Simulation summary

[r²SCAN+U] TiV7O12 (space group P1): ΔH_f = -2.61 eV atom⁻¹
[r²SCAN+rVV10] monoclinic Bi2TeSeI2 (space group Pm): ΔH_f = -0.44 eV atom⁻¹
[r²SCAN] tetragonal VTa9O25 (space group I-4): ΔH_f = -3.05 eV atom⁻¹
[r²SCAN+U] triclinic V5La4Si4O22 (space group P-1): ΔH_f = -3.20 eV atom⁻¹
[r²SCAN] rhombohedral Fe17Y2C3 (space group R-3m): ΔH_f = -0.06 eV atom⁻¹
[r²SCAN+rVV10] monoclinic Au2P2Se6 (space group C2/m): ΔH_f = -0.05 eV atom⁻¹
[r²SCAN+rVV10] tetragonal GaIrBa (space group P4/nmm): ΔH_f = -0.53 eV atom⁻¹
[r²SCAN] trigonal Zn2SeS (space group P3m1): ΔH_f = -0.90 eV atom⁻¹